Computed values

When TiAl(101)/HfO$_2$(101) (tetragonal zirconia structure) is calculated with r2SCAN+rVV10 with HSE06 band edges, the electron barrier is 1.83 eV. When cubic Ca$_3$SnO(100) with a TiSi$_2$(111) (Fddd) overlayer is calculated with r2SCAN+rVV10 (remark: this method failed a lab check: work of separation), the work of separation is 1.17 J/m². We ran r2SCAN with HSE06 band edges on crystalline VWN2 on amorphous Al2O3 with 7 O/nm² between them (remark: a learned potential made the glass; doubtful) and found that its hole barrier is 2.404 eV. We ran r2SCAN+rVV10 on 1L-PtTe$_2$ on a Cr(110) electrode and found that its unrelaxed work of separation is 2.012 J/m², its spacing is 2.39 Å, its work function of the contact is 5.055 eV and its change of vacuum level on adding the sheet is -0.356 eV. When wurtzite-stannite Cu$_2$CdSiS$_4$(010) with a tetragonal CsN$_3$(100) overlayer is calculated with r2SCAN+rVV10, the work of separation is 0.50 J/m², the shortest distance across is 2.04 Å and the interface dipole is -1.58 eV. We ran r2SCAN+rVV10 on h-YInO$_3$(10$\bar{1}$0) with a tetragonal Ti$_4$O$_5$(100) overlayer (remark: this method failed a lab check: work of separation) and found that its work of separation is 2.86 J/m². We ran r2SCAN+rVV10 with HSE06 band edges on orthorhombic Si$_2$CN$_4$(100) deposited on SiC(110) (F$\bar{4}$3m) and found that its valence offset (film less substrate) is -0.69 eV and its conduction offset (film less substrate) is 2.85 eV. When N in place of Ge or Si at the interface of Ti5Si3(0001) on Si0.5Ge0.5(111) (1.88×10¹⁴ per cm²) is calculated with r²SCAN (remark: another sort of site lies lower; a lone dopant may differ; an idealized interface; this method failed its lab check), the shift of the electron barrier (doped less clean) is -0.08 eV.